First-principles data

Mn$_{10}$Ge$_3$Si$_3$ in P$\bar{6}$2m, hexagonal, (10$\bar{1}$2)-oriented surface
functional: DFT (r2SCAN)
work function: 4.3 eV

Bi2Al4O9 in Pbam
functional: hybrid DFT (HSE06)
static dielectric constant: 12

Ac$_3$Zn$_8$ in Immm, orthorhombic
functional: Meep, on r2SCAN
wire-grid extinction ratio at 365 nm: 26.2 dB
wire-grid transmittance at 365 nm: 66 %

Th$_4$C$_3$ in R$\bar{3}$m, rhombohedral
functional: r2SCAN+D4
remark: the magnetic order is undecided
largest atomic moment: 0.09 μB
magnetisation: 0.04 T
size of the spin polarisation at Fermi level: 28 %

Hf3ZrBN3 in R3m, spin-orbit: if heavy
functional: Ziman's formula (on r2SCAN's electron-phonon coupling, with PBEsol's spin-orbit correction)
rise of the phonon-limited resistivity with temperature at 300 K in r2SCAN, with any correction for spin-orbit coupling: 0.413 % per K

CdZnSn$_2$Sb$_4$ in I$\bar{4}$, tetragonal
functional: r2SCAN+rVV10
remark: without scattering by electrons
lattice thermal conductivity along a at 300 K by the Boltzmann equation in r2SCAN: 7.45 W/(m K)
lattice thermal conductivity along b at 300 K by the Boltzmann equation in r2SCAN: 7.45 W/(m K)
lattice thermal conductivity along c at 300 K by the Boltzmann equation in r2SCAN: 7.06 W/(m K)
mean lattice thermal conductivity with one isotope of each element at 300 K by the Boltzmann equation in r2SCAN: 7.41 W/(m K)
lattice thermal conductivity in its best direction at 300 K by the Boltzmann equation in r2SCAN: 7.45 W/(m K)

Zn2TeSe in P-4m2
functional: r2SCAN+rVV10
formation energy: -0.7 eV per atom

K2NaInSb2 in Cmce, temperature: 300, mass of: K, mass: 133.0
functional: Boltzmann equation in the hybrid HSE06, with K's mass set to 133
mean lattice thermal conductivity at 300 K by the Boltzmann equation in HSE06, with one element's mass changed: 0.94 W/(m K)
lattice thermal conductivity in its best direction at 300 K by the Boltzmann equation in HSE06, with one element's mass changed: 1.15 W/(m K)
lattice thermal conductivity in its worst direction at 300 K by the Boltzmann equation in HSE06, with one element's mass changed: 0.57 W/(m K)
ratio of the best direction's lattice thermal conductivity to the worst's at 300 K by the Boltzmann equation in HSE06, with one element's mass changed: 2.01
mean lattice thermal conductivity with one isotope of each element at 300 K by the Boltzmann equation in HSE06, with one element's mass changed: 0.94 W/(m K)
mean width of the phonons, as a share of their frequency, at 300 K by the Boltzmann equation in HSE06, with one element's mass changed: 2.19 %

Li6Ni9FeO20 in P-1
functional: r2SCAN+U
volume: 9 Å³ per atom

RbYTe$_2$ in P6$_3$/mmc, hexagonal
functional: r2SCAN+rVV10
volume: 37 Å³ per atom

ScTaC in R$\bar{3}$m, rhombohedral
functional: DFT (r2SCAN)
density: 8.59 g/cm³
energy above competing phases: 73 meV/atom
states at Fermi level: 0.75 per eV per atom

MgCd$_2$S$_3$ in Imm2, orthorhombic
functional: r2SCAN+rVV10
lattice thermal conductivity along a at 300 K by the Boltzmann equation in r2SCAN: 10.41 W/(m K)
lattice thermal conductivity along b at 300 K by the Boltzmann equation in r2SCAN: 6.56 W/(m K)
lattice thermal conductivity along c at 300 K by the Boltzmann equation in r2SCAN: 7.40 W/(m K)
free path beyond which half of the heat is carried at 300 K by the Boltzmann equation in r2SCAN: 125.2 nm
mean lattice thermal conductivity with one isotope of each element at 300 K by the Boltzmann equation in r2SCAN: 8.34 W/(m K)
share of the heat-carrying phonons' scattering that is by four-phonon collisions at 300 K by the Boltzmann equation in r2SCAN: 21.1 %